DFT results

| crystal | system | functional | remark | reaction energy (from the separated reactants to the adsorbed products) [eV] |
|---|---|---|---|---|
| amorphous HfO2 with 6.7 OH per nm² | reaction OctPO3H2 → C8H18O3P* + H* (by O-H scission; OctPO3H2 = octylphosphonic acid), 2.39 nm² cell | ωB97M-V//r2SCAN+rVV10 | not checked against measurements; one patch of a glass that a learned potential made | -2.90 |